According to r2SCAN meta-GGA, the Al8Fe4Ho (211) surface [I4/mmm, No. 139] has a surface energy γ of 1.91 J m⁻². At the r2SCAN meta-GGA level, the Hg2Rb3 (013) surface [Immm, No. 71] (remark: perhaps lowered by a distortion) shows a surface energy γ of 0.14 J m⁻². According to r2SCAN meta-GGA, the (110) surface of Mo2N3 [Cmc21] (remark: perhaps lowered by a distortion) has a surface energy γ of 0.91 J m⁻². According to GGA-PBEsol, the (111) surface of PrH3 [Pnnm] has a surface energy γ of 0.83 J m⁻². According to r2SCAN meta-GGA, the ordered Hg0.5Zn0.5O (01-12) surface [R-3m, No. 166] has a surface energy γ of 0.38 J m⁻². According to r2SCAN+rVV10, the Sn7Cs7SbSe12 (02-21) surface [R3, No. 146] has a surface energy γ of 0.21 J m⁻². At the r2SCAN meta-GGA level, the Ni4ScP2 (0001) surface [R-3m, No. 166] (no spin) shows a surface energy γ of 1.46 J m⁻². According to r2SCAN meta-GGA, the Nb6BaK5O18 (130) surface [Immm, No. 71] has a surface energy γ of 0.99 J m⁻². At the r2SCAN meta-GGA level, the AgPd6V (110) surface [Fm-3m, No. 225] shows a surface energy γ of 1.61 J m⁻². At the r2SCAN+rVV10 level, the Sn3Pb5TiCs12S4 (001) surface [P1, No. 1] shows a surface energy γ of 0.14 J m⁻². At the r2SCAN meta-GGA level, the Be2La2GeSi (013) surface [Imm2, No. 44] shows a surface energy γ of 1.25 J m⁻². At the r2SCAN meta-GGA level, the Ni3Fe (10-10) surface [P63/mmc, No. 194] shows a surface energy γ of 2.34 J m⁻². At the r2SCAN meta-GGA level, the ZrSc6Sr7O18 (3-2-12) surface [R-3, No. 148] shows a surface energy γ of 1.16 J m⁻². At the r2SCAN meta-GGA level, a (21-30)-oriented surface of IrB (iridium monoboride) [P-6m2, No. 187] shows a surface energy γ of 2.17 J m⁻². According to r2SCAN meta-GGA, the orthorhombic nickel monosilicide (011) surface [Pnma, No. 62] (no spin) has a surface energy γ of 1.73 J m⁻². According to r2SCAN meta-GGA, the (331) surface of Ni2VGa [Fm-3m] (no spin) has a surface energy γ of 2.09 J m⁻². At the r2SCAN meta-GGA level, the AuReTa6 (312) surface [Pm-3, No. 200] shows a surface energy γ of 2.95 J m⁻². At the GGA-PBEsol level, the CdPd2Ni (101) surface [P4/mmm, No. 123] shows a surface energy γ of 1.56 J m⁻². According to r2SCAN meta-GGA, the Zn2MgSe3 (132) surface [Imm2, No. 44] has a surface energy γ of 0.46 J m⁻². According to r2SCAN meta-GGA, a (010)-oriented surface of VO (vanadium monoxide) [Pmmn, No. 59] has a surface energy γ of 1.41 J m⁻². According to r2SCAN meta-GGA, the RuTa2Si (001) surface [P42/n, No. 86] has a surface energy γ of 2.62 J m⁻². At the r2SCAN meta-GGA level, the PbPd9 (110) surface [Cmmm, No. 65] shows a surface energy γ of 1.55 J m⁻². According to r2SCAN meta-GGA, the Fe8MoTi3 (01-18) surface [R3m, No. 160] has a surface energy γ of 2.62 J m⁻². According to r2SCAN+rVV10, the CuAu-ordered In0.5Ga0.5Sb (110) surface [P-4m2, No. 115] has a surface energy γ of 0.71 J m⁻². At the r2SCAN meta-GGA level, the MnTiH (301) surface [Pmma, No. 51] shows a surface energy γ of 1.86 J m⁻². At the r2SCAN+rVV10 level, a (101)-oriented surface of CsIBr2 (cesium dibromoiodide) [Pnma, No. 62] shows a surface energy γ of 0.20 J m⁻². According to r2SCAN+rVV10, the MnTc4V3 (310) surface [Im-3m, No. 229] has a surface energy γ of 3.50 J m⁻². At the r2SCAN meta-GGA level, the (01-15) surface of Li2Sc3AsS4 [R-3m] (remark: perhaps lowered by a distortion) shows a surface energy γ of 0.58 J m⁻². At the r2SCAN meta-GGA level, the Pd4IrOsMn4 (115) surface [Amm2, No. 38] shows a surface energy γ of 1.78 J m⁻². At the r2SCAN meta-GGA level, the (100) surface of Lu2TiTa2Ru10Sn5 [I4/mmm] shows a surface energy γ of 2.05 J m⁻². According to r2SCAN meta-GGA, the BC3N (0001) surface [R3m, No. 160] (another cut) has a surface energy γ of 0.06 J m⁻². According to r2SCAN meta-GGA, a (001)-oriented surface of BaFe2As2 (Ba-122) [I4/mmm, No. 139] has a surface energy γ of 0.67 J m⁻².